First-principles data

- Ca2LaNi4In2 (C2/m): r²SCAN interband ε$_2$ at 0.5 eV 79, interband ε$_2$ at 0.75 eV 39, interband ε$_2$ at 1 eV 23, interband ε$_2$ at 1.25 eV 18, interband ε$_2$ at 1.5 eV 17, interband ε$_2$ at 2 eV 16